{"formula": "TiTl2RbCl6", "sg": "P-1", "xc": "r2SCAN+U+rVV10", "hole effective density of states (Nv) at 300 K [per cm³]": 1.6e+20, "energy separation to the next valence band of the same spin [eV]": 1.47, "energy distance to the opposite-spin VBM [eV]": 1.46}
{"formula": "LaIr2Ga5", "sg": "Immm", "xc": "r2SCAN", "remark": "metallic, and in good metals electrons carry most of the heat", "K/μ": 2.59, "compressional wave velocity [km/s]": 3.92, "transverse sound velocity [km/s]": 1.98, "average speed of sound [km/s]": 2.22, "Debye temperature θD [K]": 250, "amorphous limit of the lattice thermal conductivity [W/(m K)]": 0.63}